DFT results

CsAgHgSe₂ (I4̄m2) | PET-OMat-S+D3(BJ) (machine-learned potential) (remark: without LO-TO splitting) | highest zone-center phonon 151 cm⁻¹
BaMgGaSn2 (I-4m2) | LDA (remark: without LO-TO splitting) | highest zone-center phonon 233 cm⁻¹
3R graphite (carbon), +2% uniaxial strain along [11-20] | r2SCAN+rVV10 (remark: without LO-TO splitting) | highest zone-center phonon 1561 cm⁻¹; vs observed: unstrained C (diamond, Fd-3m): highest zone-centre phonon 1332 cm⁻¹ (single crystal, Raman)
L12 CrPt3 (Pm-3m), +1.5% biaxial strain in the (001) plane | BEEF-vdW (remark: without LO-TO splitting) | highest zone-center phonon 189 cm⁻¹
B2 PdAl (Pm3̄m), +2.25% shear strain between [110] and [001] | HSEsol (remark: without LO-TO splitting) | highest zone-center phonon 253 cm⁻¹
InAl2N3 (P3m1), -2% uniaxial strain along [0001] | PBEsol (remark: without LO-TO splitting) | highest zone-center phonon 799 cm⁻¹
Rh3ZnGa2 (P4/mmm) | r2SCAN (remark: without LO-TO splitting) | highest zone-center phonon 250 cm⁻¹
gamma-TiCu (P4/nmm), -1.2% biaxial strain in the (100) plane | HSE06 (remark: without LO-TO splitting) | highest zone-center phonon 326 cm⁻¹